transition-state theory on r2SCAN+rVV10 predicts that the reaction Ge2H6(g) → GeH3* + GeH3* (dissociative adsorption; GeH3 goes to the Si atom and GeH3 to the Ge atom) at the two atoms of one dimer (bare Si and bare Ge) on H-terminated Si0.5Ge0.5(001)-(2×1) apart from the reaction site, pseudomorphically strained to Si (−2.0%) (2.36 nm² surface cell) (remark: this method missed its lab check on barriers; a lower path may exist; one random arrangement of the alloy) has a log10 r (r in s⁻¹ per free site), from the gas phase at 1 Torr and 400 °C of -0.2, a log10 r (r in s⁻¹ per free site), from the gas phase at 1 Torr and 600 °C of 0.3, a log10 r (r in s⁻¹ per free site), from the gas phase at 1 Torr and 800 °C of 0.7, a log10 r (r in s⁻¹ per free site), from the gas phase at 1 Torr and 1000 °C of 0.9, a base-10 logarithm of the rate constant (s⁻¹) at 400 °C, with the adsorbed state as the initial state of 6.7 and a base-10 logarithm of the rate constant (s⁻¹) at 600 °C, with the adsorbed state as the initial state of 8.0. PBEsol ΔSCF on r2SCAN+rVV10 geometries gives a C atom (in C2H6Al; bonded to 3 H and Al; one of 2 alike) of reacted AlMe3 (split into C2H6AlF (with F from the slab, on F) and CH3 (on Si)) on F/Si(100)-(2×1) (1 ML, one F per dimer atom) (coverage 0.85 × 10¹⁴ cm⁻²) (remark: its lab check passed, but had no case like this; other products may be lower) a C 1s core-level binding energy (CLBE, from the surface's pre-adsorption vacuum level, aligned to one measured peak) of 288.97 eV.